We ran PBE on a 2D slab of GeS (-1.2% biaxial strain in its plane) and found that its electron affinity is 3.4 eV.

When a sheet of CdI2 (-1% biaxial strain in its plane) is calculated with PW91, the electron affinity is 4.0 eV.

We ran PBEsol+SOC on a sheet of ScGe2SbS5 (remark: doubtful) and found that its electron affinity is 5.7 eV.

We ran vdW-DF2 on a 2D slab of GeSb2Te4 (remark: doubtful) and found that its electron affinity is 5.4 eV.